Simulation summary

We ran the RPA on formation and cohesion (on r2SCAN's orbitals) on HfNi5 (F-43m) and found that its cohesive energy in the random-phase approximation is 4.90 eV per atom and its RPA-calculated E_form is -0.292 eV per atom. When IrSb (P63/mmc) is calculated with the RPA on formation and cohesion (on r2SCAN's orbitals), the cohesive energy in the random-phase approximation is 5.23 eV per atom and the RPA-calculated E_form is -0.24 eV per atom. When O2 Ti3 (R-3c, rhombohedral) is calculated with the RPA on formation and cohesion (on r2SCAN's orbitals), the cohesive energy in the random-phase approximation is 5.92 eV per atom. We ran the RPA on formation and cohesion (on r2SCAN's orbitals) on Cu1 Ga2 Li6 (R-3m, rhombohedral) and found that its cohesive energy in the random-phase approximation is 2.11 eV per atom and its RPA-calculated E_form is -0.19 eV per atom. When Sr1 Te2 (I4/mcm, tetragonal) is calculated with the RPA on formation and cohesion (on r2SCAN's orbitals), the cohesive energy in the random-phase approximation is 3.34 eV per atom and the RPA-calculated E_form is -1.355 eV per atom. We ran the RPA on formation and cohesion (on r2SCAN's orbitals) on Sc2Ir6C (Fm-3m) and found that its cohesive energy in the random-phase approximation is 7.11 eV per atom and its RPA-calculated E_form is -0.612 eV per atom. We ran the RPA on formation and cohesion (on r2SCAN's orbitals) on Ba1 S4 Sn3 (Pm, monoclinic) and found that its cohesive energy in the random-phase approximation is 3.82 eV per atom. When Mg7Ga (P-6m2) is calculated with the RPA on formation and cohesion (on r2SCAN's orbitals), the cohesive energy in the random-phase approximation is 1.56 eV per atom and the RPA-calculated E_form is -0.02 eV per atom. When Pd5 Sr1 (P6/mmm, hexagonal) is calculated with the RPA on formation and cohesion (on r2SCAN's orbitals), the cohesive energy in the random-phase approximation is 3.58 eV per atom and the RPA-calculated E_form is -0.344 eV per atom. When SbSiTe3 (R-3) is calculated with the RPA on formation and cohesion (on r2SCAN's orbitals), the cohesive energy in the random-phase approximation is 2.90 eV per atom and the RPA-calculated E_form is -0.129 eV per atom. When Ca1 Mg4 Pd2 (P42/mnm, tetragonal) is calculated with the RPA on formation and cohesion (on r2SCAN's orbitals), the cohesive energy in the random-phase approximation is 2.48 eV per atom and the RPA-calculated E_form is -0.46 eV per atom. We ran the RPA on formation and cohesion (on r2SCAN's orbitals) on As1 Ba1 O1 Sb1 Sr3 (I4mm, tetragonal) and found that its cohesive energy in the random-phase approximation is 3.89 eV per atom.